{"formula": "Co₂Ni₃Pd₄", "sg": "C2/m, no. 12", "xc": "PET-OMat-S (machine-learned potential)", "ΔE_f [eV atom⁻¹]": 0.04}
{"formula": "Cs3In3As2", "sg": "R-3m", "xc": "LDA", "remark": "doubtful: it includes the strain energy of another functional's geometry", "ΔE_f [eV atom⁻¹]": -0.17}